Computed values

* tetragonal TiCuGeSi [P4/nmm], (100) slab, t_film = 3.6 Å: r²SCAN E_surf 1.48 J m-2
* cubic Y4AsSe3 [Pm-3m], selenium-site chlorine, 1-in-12 replacement: HSE06 electronic density of states near the Fermi level (within about 0.4 eV) 0.403 states/eV per atom
* Ti2SnPtSe8 [C2/m]: PBEsol+DMFT long-time d-shell moment in the paramagnet (maximum over sites) 0.042 μ_B, largest instantaneous d-electron local moment 1.456 μ_B
* triclinic La3Au8Al3 [P-1], neutral gold antisite on the aluminum site (8-fold site), 28 atoms per supercell: HSE06 electronic density of states near the Fermi level (within about 0.4 eV) 0.419 states/eV per atom
* GdRu2B2 [Fddd]: PBEsol+SOC magnetic moment 1.39 μB/atom
* hexagonal Y2Pt3Al [P63/mmc]: PET-OMAD-S (machine-learned potential) K0 137 GPa
* monoclinic ordered ZrSe1.5Te0.5 [Cm], two-dimensional structure, 2 layers thick: HSE06+D3 average distance from each atom to its closest neighbor 2.714 Å, separation of the outermost nuclei along the surface normal 9.932 Å, average interlayer distance d 6.534 Å
* orthorhombic TiMoSi [Pnma]: HSE06 electronic density of states near the Fermi level (within about 0.4 eV) 0.354 states/eV per atom